Calculated properties

Crystal, Symmetry, Case, Method, Remark, Result
AlScN₂, "P3m1, no. 156", "oxygen substitutional on nitrogen (O_N) (next to 3 Al and 1 Sc), on 1 of 18 sublattice sites", PBEsol, -, unit-cell edge length a 3.313 Å; cell length c 5.187 Å; mean distance between the dopant and its 4 nearest neighbours 2.082 Å; change in average atomic volume 0.488 %
WTi₂Si₂Ge₄, "C2, no. 5", -, LAK, -, electronic density of states near the Fermi level (within about 0.4 eV) 0.294 states/eV per atom
W₃MoSe₆Te₂, -, 2D sheet, Stillinger-Weber (force field), -, mixing enthalpy ΔH_mix with respect to W₂Se₃Te and Mo₂Se₃Te in the same 2D structure -12.21 meV atom⁻¹
SnSi₃, "P3m1, no. 156", -, r2SCAN, doubtful: it includes the strain energy of another functional's geometry, formation enthalpy 0.17 eV atom⁻¹
Cs₄TeSe₅, "Cm, no. 8", -, revPBE, -, hole effective mass m_h* harmonically averaged over directions 2.476 m_e
Si₂GeSn(112̄0) surface, "R3m, no. 160", 6.2-Å-thick slab passivated with hydrogen, PBEsol, -, VBM depth below vacuum 4.76 eV
Si₄Ge₃Sn, "P1, no. 1", "antimony substitutional on tin (Sb_Sn), on 1 of 4 sublattice sites", r2SCAN, -, calculated largest energy gap near the Fermi level 0.459 eV; calculated energy gap between occupied and unoccupied states 0.000 eV
Hf₂CN(101̄0) surface, "P3̄m1, no. 164", thickness t = 11.0 Å, PBE, -, electronic density of states near the Fermi level (within about 0.2 eV) 0.493 states/eV per atom